With r²SCAN with HSE06 band edges, we obtain for a C_N center in w-AlN (remark: a further charge may be stable; a charge may not be stable; this method missed its lab check) a maximum stable charge state, q_max of 5 e.
Calculations on interstitial Ti in In3AlAs4 (P-43m) (an ordered alloy) with DD-RSH-CAM (remark: a lower state may be missing; a further charge may be stable; this method missed its lab check) yield a maximum stable charge state, q_max of 3 e and a lowest stable charge state q of 0.00 e.
Calculations on an As_B center in hexagonal BN with DD-RSH-CAM yield a maximum stable charge state, q_max of 2 e and a lowest stable charge state q of -2 e.
With r²SCAN+rVV10 with HSE06 band edges, we obtain for interstitial Cr in zinc-blende GaSb (F-43m) (remark: a lower state may be missing; a further charge may be stable) a maximum stable charge state, q_max of 1 e and a lowest stable charge state q of 0.00 e.
With r²SCAN+rVV10 with HSE06 band edges, we obtain for interstitial F in 3R-MoS2 (R3m) (remark: a lower state may be missing) a maximum stable charge state, q_max of 1 e and a lowest stable charge state q of -1 e.
With r²SCAN with HSE06 band edges, we obtain for Ni on Al's site in YAG (Y3Al5O12) (Ia-3d) (on the 16a site with 6 O neighbours at a mean 1.92 Å) (remark: this method missed its lab check) a maximum stable charge state, q_max of 1 e and a lowest stable charge state q of -1 e.
Calculations on an As_Se center in cristobalite-like GeSe2 (I-42d) with HSE06 (remark: not checked against measurements) yield a maximum stable charge state, q_max of 1 e and a lowest stable charge state q of -1 e.
Calculations on a Ge_In center in zincblende InAs (F-43m) with HSE06 (remark: this method missed its lab check) yield a maximum stable charge state, q_max of 1 e and a lowest stable charge state q of 0.00 e.